First-principles data

WTeSe (C2/m), evaluated at temperature T = 600 K by r2SCAN+rVV10 => median mean free path (MFP) of heat-conducting phonons 28 nm, median vg of heat-carrying phonons 2.2 km/s, τ_median of heat-conducting phonons 9.7 ps
Gd3NbO7 (Pnma), evaluated at temperature T = 300 K by r2SCAN meta-GGA => median mean free path (MFP) of heat-conducting phonons 12 nm, median vg of heat-carrying phonons 2.5 km/s, τ_median of heat-conducting phonons 5.6 ps